First-principles data

Q: What does r2SCAN+rVV10 give for Ca6RhSb2 [No. 189]?
A: The electric field gradient Vzz at Rh is 3.94 ×10²¹ V/m², the rhodium electric field gradient (EFG) asymmetry parameter is 0.00, the electric field gradient Vzz at Sb is -1.54 ×10²¹ V/m², the antimony electric field gradient (EFG) asymmetry parameter is 0.00, the Sb quadrupolar coupling constant CQ (absolute value) is 20.2 MHz and the highest-frequency Sb NQR line is 6.07 MHz.

Task: estimate the r2SCAN+rVV10 result for Cs3Tl2InCl6 [C2/m].
Answer: effective mass of holes in the [10−1] direction 3.0 m_0, hole effective mass at 2° from [101] 34 m_0 and hole effective mass along the b axis 46 m_0

Task: estimate the r2SCAN+rVV10 result for NaAs4O6Br [No. 62].
Answer: computed Eg^dir 3.68 eV

Task: estimate the r2SCAN+rVV10 result for RbNp2S6 [No. 71].
Answer: net magnetization 0.00 μB/atom